InGa₂P₃ [P6₃mc], in the unit cell of InGa₂As₃ by PET-OMat-S (machine-learned potential) → B0 35 GPa
FeCo₂Pt [Pmm2] by PET-OMat-S (machine-learned potential) → V/N 12.4 Å3/atom
Ti₂S₃Se [P3m1], in the unit cell of Mo₂S₃Se by DFT (LDA) → density of states within about 0.2 eV of the Fermi energy 0.396 states/eV per atom
Y₂Al₃B₃N₈ [Pm] by DFT (LDA) (remark: doubtful: it includes the strain energy of another functional's geometry) → E_form -1.27 eV per atom
HfZr2CrN4 [C2/m] by SCAN → magnetic moment 0.28 μB/atom
Mn₂AuZn [P4/mmm], uniaxial [110] strain of +2% by DFT (LDA) → magnetic moment 0.00 μB/atom
CsCl-type nickel beryllide by LDA+SOC → density of states within about 0.2 eV of the Fermi energy 0.468 states/eV per atom, Fermi velocity averaged over the Fermi surface 4.256 10⁵ m/s
MoSSe [P6₃mc], +1.6% uniaxial deformation along [1-100], cell otherwise fixed by DFT (LDA) (remark: doubtful) → average electron effective mass 0.55 m_0
Na₃Ag₃FeO₄ [P6₃mc] by PBE+U → magnetic moment 0.00 μB/atom
Ge3Si3N8 [Pm], -2% biaxial strain in the (010) plane by DFT-PBEsol → harmonic average of the effective mass of holes over crystal directions 1.118 m_0, mean in-plane stress σ∥ (positive = tensile) -9.972 GPa
greenockite (cadmium sulfide) by DFT-PBE → density 4.632 g/cm3, mean nearest-neighbour (NN) spacing 2.561 Å, a-axis length 4.188 Å, unit-cell edge length c 6.817 Å, shortest interatomic distance involving Cd 2.561 Å [measured: density = 4.82 g/cm³ (hexagonal, 298 K), a = 5.83 Å]
Nb₃ReS₄Se₄ [P3m1], -2% biaxial strain parallel to (0001) by rev-vdW-DF2 → density of states within about 0.4 eV of the Fermi energy 0.689 states/eV per atom